Q: What does HSE06 on r2SCAN geometries give for an O atom (bonded to 1 In, 2 Ga and 1 Zn; 2.89 Å from the defect) at interstitial H (charge -1; as a hydroxyl; nearest metals Ga at 2.3 Å, Zn at 2.4 Å, In at 2.6 Å, Zn at 2.9 Å and In at 3.0 Å) in amorphous InGaZnO4 of low density (4.75 g/cm³) (remark: such values missed their lab check; a learned potential made the glass; metals trap two of the electrons, and in HSE06 such forms are almost never as stable as charge +1)?
A: The ¹⁷O quadrupole coupling constant (C_Q) is 3.08 MHz.